Calculated properties

Zn6S5Te (Cm), In_Zn (site 5 of 6), site fraction 1/12 by DFT (PBE) (remark: doubtful: the moment doesn't fit the electron count, so bands are partly filled on this k-mesh) -> total spin magnetic moment of the cell 0.548 μ_B, highest spin magnetic moment among all atomic sites 0.102 μ_B
PbCl2 (Fm-3m), neutral V_Pb, 24-site supercell by r2SCAN meta-GGA (remark: doubtful: the moment doesn't fit the electron count, so bands are partly filled on this k-mesh) -> total spin magnetic moment of the cell 1.777 μ_B, highest spin magnetic moment among all atomic sites 0.120 μ_B
cubic SrTiO3 (Pm-3m), neutral Sr vacancy, 35-atom cell by DFT-LDA (remark: doubtful: the moment doesn't fit the electron count, so bands are partly filled on this k-mesh) -> total spin magnetic moment of the cell 0.726 μ_B, highest spin magnetic moment among all atomic sites 0.039 μ_B
ordered Na0.75Li0.25I (P-43m), Cd_Li, site fraction 1/4 by DFT (PBEsol) -> total spin magnetic moment of the cell 1 μ_B, highest spin magnetic moment among all atomic sites 0.317 μ_B
Bi4O4Cl3Br (Amm2), neutral Bi interstitial, 24-atom cell by DFT-LDA -> total spin magnetic moment of the cell 0.999 μ_B, highest spin magnetic moment among all atomic sites 0.501 μ_B
Na7Al3O8 (P-1), neutral Na vacancy (site 4 of 7), 36-atom cell by DFT (PBEsol) -> total spin magnetic moment of the cell 1 μ_B, highest spin magnetic moment among all atomic sites 0.190 μ_B
Sc4AlN5 (R-3m), Hg substituting for Al, 1 in 4 by DFT (PBE) -> total spin magnetic moment of the cell 1 μ_B, highest spin magnetic moment among all atomic sites 0.137 μ_B
GeSi2N4 (P2_1/m), O_N (site 3 of 4), site fraction 1/16 by DFT-LDA (remark: doubtful: the moment doesn't fit the electron count, so bands are partly filled on this k-mesh) -> total spin magnetic moment of the cell 0.851 μ_B, highest spin magnetic moment among all atomic sites 0.257 μ_B
Al4AsP3 (P-43m), neutral Al-on-P antisite, 32-atom cell by DFT (PBE) (remark: doubtful) -> total spin magnetic moment of the cell 1.998 μ_B
MgPbO3 (R3c), Ag substituting for Mg, 12.5% Ag by r2SCAN meta-GGA -> total spin magnetic moment of the cell 1.074 μ_B, highest spin magnetic moment among all atomic sites 0.491 μ_B
RuGeS (Pmn21), Al substituting for Ge, 1 in 8 by DFT (PBE) -> total spin magnetic moment of the cell 0.916 μ_B, highest spin magnetic moment among all atomic sites 0.154 μ_B
Y3Sc2InN6 (P2/m), neutral V_Y (site 1 of 2), 24-site supercell by DFT (PBE) (remark: doubtful) -> total spin magnetic moment of the cell 0.449 μ_B, highest spin magnetic moment among all atomic sites 0.263 μ_B
Al7AsSb6 (R3m), neutral V_Al (site 2 of 7), 42-site supercell by DFT-LDA (remark: doubtful) -> total spin magnetic moment of the cell 0.990 μ_B
ordered WS1.5Se0.5 (P-6m2), As_S (site 3 of 3), site fraction 1/18 by PBE+D3(BJ) (remark: doubtful) -> total spin magnetic moment of the cell 0.250 μ_B, highest spin magnetic moment among all atomic sites 0.038 μ_B
Mg2Pd3O8 (P6_3mc), neutral V_Mg (6-fold site), 26-site supercell by revPBE -> total spin magnetic moment of the cell 2.001 μ_B, highest spin magnetic moment among all atomic sites 0.158 μ_B
Al2O3 (R-3), neutral Al vacancy (site 3 of 3), 40-atom cell by DFT-LDA -> total spin magnetic moment of the cell 3 μ_B, highest spin magnetic moment among all atomic sites 0.602 μ_B
Zn2Mn3O8 (P6_3mc), Cu_Zn (6-fold site), site fraction 1/4 by DFT (PBE) (remark: doubtful: the moment doesn't fit the electron count, so bands are partly filled on this k-mesh) -> total spin magnetic moment of the cell 18 μ_B, highest spin magnetic moment among all atomic sites 2.913 μ_B
InGa5N6 (R3), neutral V_Ga (site 2 of 3), 24-site supercell by DFT-LDA -> total spin magnetic moment of the cell 3 μ_B, highest spin magnetic moment among all atomic sites 0.273 μ_B
RbMgHBr2 (Pmmm), neutral V_Br, 30-site supercell by DFT (PBEsol) -> total spin magnetic moment of the cell 1 μ_B, highest spin magnetic moment among all atomic sites 0.025 μ_B
Cd5S3Se2 (R3m), In substituting for Cd (site 1 of 5), 6.67% In by revPBE+D3(BJ) (remark: doubtful: the moment doesn't fit the electron count, so bands are partly filled on this k-mesh) -> total spin magnetic moment of the cell 0.778 μ_B, highest spin magnetic moment among all atomic sites 0.222 μ_B
ordered MoSe0.25S0.75Te, neutral V_Mo (next to 3 S and 3 Te) in a sheet, 36-site supercell by DFT-LDA (remark: doubtful: the moment doesn't fit the electron count, so bands are partly filled on this k-mesh) -> total spin magnetic moment of the cell 1.421 μ_B, highest spin magnetic moment among all atomic sites 0.121 μ_B
alpha-Sr3P2O8 (R-3m), F substituting for O (2-fold site), 3.12% F by r2SCAN meta-GGA -> total spin magnetic moment of the cell 1 μ_B, highest spin magnetic moment among all atomic sites 0.312 μ_B
α-NaFeO2-type KBiS2, neutral V_Bi, 28-site supercell by DFT-LDA (remark: doubtful: the moment doesn't fit the electron count, so bands are partly filled on this k-mesh) -> total spin magnetic moment of the cell 1.74 μ_B, highest spin magnetic moment among all atomic sites 0.133 μ_B
9R-ZnS (R3m), Ga substituting for Zn (site 2 of 3), 8.33% Ga by DFT-LDA (remark: doubtful) -> total spin magnetic moment of the cell 0.001 μ_B, highest spin magnetic moment among all atomic sites 0.000 μ_B